Formula & System & Functional & Remark & E$_{vac}$ − E$_{CBM}$ [eV] \\
\hline
ordered GaTe$_{0.5}$Se$_{0.5}$ & ultrathin sheet & LDA & doubtful & 3.99 \\
BiSbTe$_{3}$ & ultrathin sheet, -1.5% biaxial strain in its plane & PBEsol & - & 4.11 \\
MgSnS$_{2}$ & ultrathin sheet, +1% uniaxial strain along a shortest lattice vector & LDA & doubtful & 4.73 \\
As$_{2}$Te$_{3}$ (arsenic telluride) & ultrathin sheet, +1.2% biaxial strain in its plane & WC & - & 4.24 \\
Sb$_{2}$S$_{3}$ (antimony trisulfide) & ultrathin sheet, +0.8% uniaxial strain along a shortest lattice vector & SCAN & - & 5.25 \\
Sb$_{2}$SeTe$_{2}$ & ultrathin sheet & HSE06 & doubtful & 4.51 \\
ZrTe$_{2}$ (zirconium ditelluride) & ultrathin sheet, +6% biaxial strain in its plane & PBEsol & - & 4.94 \\
CaPb$_{3}$I$_{8}$ & ultrathin sheet & PBE+D3(BJ) & - & 3.75 \\
MoSSe & ultrathin sheet, +0.75% uniaxial strain in its plane, at right angles to a shortest lattice vector & PBE & doubtful & 4.48 \\
SnO (tin monoxide) & ultrathin sheet & PBE & - & 2.37 \\
MoTe$_{2}$ (molybdenum ditelluride) & ultrathin sheet & PBE & - & 3.80 \\
MoW2Te6 & sheet & LDA & - & 3.82 \\
WS$_{2}$ (tungsten disulfide) & ultrathin sheet, +0.75% biaxial strain in its plane & HSE06 & - & 3.73 \\
ordered GaSe$_{0.5}$S$_{0.5}$ & ultrathin sheet, +2% uniaxial strain along a shortest lattice vector & PW91 & doubtful & 4.11 \\
GeCrTe3 & sheet, +1.6% biaxial strain in its plane & LDA & - & 4.94 \\
AgCuI$_{2}$ & ultrathin sheet & LDA & - & 3.14 \\